{"compound": "Th2Sn3Bi3", "space_group": "R-3m", "system": "+3% uniaxial strain parallel to [0001]", "method": "DFT (PBEsol)", "uniaxial stress σ (positive in tension) [GPa]": 2.318}
{"compound": "Mo3Fe3N", "space_group": "Fd-3m", "system": "-3% uniaxial strain parallel to [110]", "method": "DFT (PBE)", "remark": "not the ground state; doubtful", "uniaxial stress σ (positive in tension) [GPa]": -9.390}
{"compound": "Cu2ZrP2", "space_group": "P-3m1", "system": "+1.2% uniaxial strain along [0001]", "method": "DFT (PBEsol)", "remark": "doubtful", "uniaxial stress σ (positive in tension) [GPa]": 2.494}
{"compound": "AgCuO", "space_group": "Cmme", "system": "+3.6% uniaxial strain parallel to [001]", "method": "DFT (PBE)", "remark": "doubtful", "uniaxial stress σ (positive in tension) [GPa]": 0.465}
{"compound": "MgTiCo6C2", "space_group": "P4/mmm", "system": "-2% uniaxial strain along [100]", "method": "DFT (PBEsol)", "uniaxial stress σ (positive in tension) [GPa]": -8.454}
{"compound": "Pd3AuCu4", "space_group": "Pmm2", "system": "-3% uniaxial strain along [001], other dimensions held", "method": "DFT (PBEsol)", "remark": "doubtful", "uniaxial stress σ (positive in tension) [GPa]": -9.835}
{"compound": "LiCu2P2", "space_group": "I4/mmm", "system": "under uniaxial strain of +2.4% in the [001] direction, other dimensions fixed", "method": "DFT (PBE)", "remark": "doubtful", "uniaxial stress σ (positive in tension) [GPa]": 4.539}
{"compound": "ordered In0.4Ga0.6Sb", "space_group": "Imm2", "system": "-2.4% uniaxial strain parallel to [100]", "method": "optB88-vdW", "uniaxial stress σ (positive in tension) [GPa]": -1.545}